r2SCAN+rVV10 run on adsorbed Co monomer on fully Cl-capped Si(111) (one Cl per topmost Si) finished: shortest adatom–Si bond length at the saddle point of the hop with the lowest activation energy = 2.20 Å, elevation above the unadsorbed surface's outermost atom at the activated state of the easiest hop = -1.18 Å, magnitude of the Hirshfeld atomic spin population N↑ − N↓ of the adatom at the easiest hop's saddle point = 1.16 μB